| formula | space group | case | theory | result |
|---|---|---|---|---|
| Ba2OTe | P4/nmm, #129 | -1% biaxial strain in the (001) plane | DFT (PBEsol) | hole effective mass (harmonic mean over directions) 0.495 m₀; median energy of optical transitions 5.183 eV; elastic strain energy 2.184 meV/atom; ⟨σ∥⟩ (tension positive) -1.088 GPa |
| GeBi2Te4 | R-3m, #166 | -2.4% uniaxial strain along [11-20] | rVV10 | hole effective mass (harmonic mean over directions) 0.111 m₀; elastic strain energy 3.247 meV/atom; stress along the uniaxial loading direction (positive for tension) -1.282 GPa |